Calculated properties

MnCl$_2$(10$\bar{1}$4) surface, reaction Mn* + 2 Cl* + 2 H2(g) → Mn vacancy + MnH2(g) + 2 HCl(g) at a top Mn atom (originally bonded to 5 Cl), 1.58 nm² cell
functional: RPBE//r2SCAN+rVV10
remark: r2SCAN+rVV10 missed its lab check on which materials etch
total reaction energy per atom removed: 4.58 eV

fluorinated ($\bar{1}$11) surface of monoclinic HfO$_2$ with 18.3 F atoms per nm², reaction Hf* + 4 F* + 2 N2H4(g) → Hf vacancy + HfF4(N2H4)2(g) at a top Hf atom (originally bonded to 6 F; already out on the surface, 6.3 Å from its lattice site), in a rebuilt form of the surface, 1.31 nm² cell
functional: r2SCAN+rVV10
remark: not checked against measurements; the surface has many rebuilt forms, and lower ones may exist; the surface is metastable, as it has a lower form
total reaction energy per atom removed: 0.23 eV

bulk solid phase of LaF$_3$ (P-3c1), etch reaction LaF3(s) + 2 CH3CN(g) → LaF3(CH3CN)2(g)
functional: rev-vdW-DF2//r2SCAN+rVV10
remark: only r2SCAN+rVV10 has a lab check's verdict
total reaction energy per atom removed: 2.48 eV

bare (111) facet of bixbyite-structured Y$_2$O$_3$, reaction Y* + 3 CF3COOH(g) → Y vacancy holding 3 H + Y(CF3COO)3(g) at a top Y atom (originally bonded to 5 O), 1.94 nm² cell
functional: HSE06-D3(BJ)//r2SCAN+rVV10
remark: r2SCAN+rVV10 missed its lab check on which materials etch
total reaction energy per atom removed: -0.80 eV

bare rutile SnO2(110), reaction Sn* + 4 Htfac(g) → Sn vacancy holding 4 H + Sn(tfac)4(g) (tfac = trifluoroacetylacetonate) at a top Sn atom (originally bonded to 5 O), 1.29 nm² cell
functional: ωB97M-V//r2SCAN+rVV10
remark: r2SCAN+rVV10 missed its lab check on which materials etch; sensitive to the slab's thickness
total reaction energy per atom removed: -1.83 eV

amorphous HfOF$_2$ (a-HfOF$_2$), reaction Hf* + 4 F* + Sn(acac)2(g) → Hf vacancy + HfF3(acac)(g) + SnF(acac)(g) at a top Hf atom (originally bonded to 6 F), 1.39 nm² cell
functional: ωB97M-V//r2SCAN+rVV10
remark: r2SCAN+rVV10 missed its lab check on which materials etch; one site of one small amorphous model
total reaction energy per atom removed: 2.53 eV

MgCl$_2$(10$\bar{1}$4) surface, reaction Mg* + 2 Cl* + dmpe(g) → Mg vacancy + MgCl2(dmpe)(g) (dmpe = 1,2-bis(dimethylphosphino)ethane) at a top Mg atom (originally bonded to 5 Cl), 1.56 nm² cell
functional: r2SCAN+rVV10
remark: not checked against measurements
total reaction energy per atom removed: 1.50 eV

bulk solid phase of GaF$_3$ (R-3c), etch reaction GaF3(s) + 2 THF(g) → GaF3(THF)2(g)
functional: RPBE//r2SCAN+rVV10
remark: only r2SCAN+rVV10 has a lab check's verdict
total reaction energy per atom removed: 0.03 eV

β-ZrF4(100), reaction Zr* + 4 F* + 2 CH3COOH(g) → Zr vacancy + ZrF2(CH3COO)2(g) + 2 HF(g) at a top Zr atom (originally bonded to 6 F), 1.54 nm² cell
functional: rev-vdW-DF2//r2SCAN+rVV10
remark: r2SCAN+rVV10 missed its lab check on which materials etch
total reaction energy per atom removed: 2.88 eV

bulk solid phase of SnF$_4$ (I4/mmm), etch reaction SnF4(s) + 4 CF3COOH(g) → Sn(CF3COO)4(g) + 4 HF(g)
functional: HSE06-D3(BJ)//r2SCAN+rVV10
remark: only r2SCAN+rVV10 has a lab check's verdict
total reaction energy per atom removed: 1.65 eV

α-AlF$_3$(01$\bar{1}$2) carrying one AlF$_3$ adspecies, reaction Al* + 3 F* + 2 NH3(g) → AlF(NH2)2(g) + 2 HF(g) at the added Al atom (originally bonded to 5 F), 1.92 nm² cell
functional: r2SCAN+rVV10
remark: this method missed its lab check on which materials etch
total reaction energy per atom removed: 5.40 eV

bulk solid phase of La$_2$O$_3$ (P-3m1), etch reaction 1/2 La2O3(s) + 3 CH3COOH(g) → La(CH3COO)3(g) + 1.5 H2O(g)
functional: HSE06-D3(BJ)//r2SCAN+rVV10
remark: only r2SCAN+rVV10 has a lab check's verdict
total reaction energy per atom removed: 0.29 eV

SrF$_2$(111) surface, reaction Sr* + 2 F* + HNMe2(g) → Sr vacancy + SrF(NMe2)(g) + HF(g) at a top Sr atom (originally bonded to 7 F), 1.29 nm² cell
functional: HSE06-D3(BJ)//r2SCAN+rVV10
remark: r2SCAN+rVV10 missed its lab check on which materials etch
total reaction energy per atom removed: 8.28 eV

bulk solid phase of CoO (Fm-3m), etch reaction CoO(s) + 2 HCl(g) + pyridine(g) → CoCl2(py)(g) + H2O(g) (py = pyridine)
functional: RPBE//r2SCAN+rVV10
remark: only r2SCAN+rVV10 has a lab check's verdict
total reaction energy per atom removed: -1.45 eV

bulk solid phase of CdF$_2$ (Fm-3m), etch reaction CdF2(s) + pyridine(g) → CdF2(py)(g) (py = pyridine)
functional: r2SCAN+rVV10
total reaction energy per atom removed: 2.30 eV

bulk solid phase of LaCl$_3$ (P63/m), etch reaction LaCl3(s) + 3 HI(g) → LaI3(g) + 3 HCl(g)
functional: HSE06-D3(BJ)//r2SCAN+rVV10
remark: only r2SCAN+rVV10 has a lab check's verdict
total reaction energy per atom removed: 3.61 eV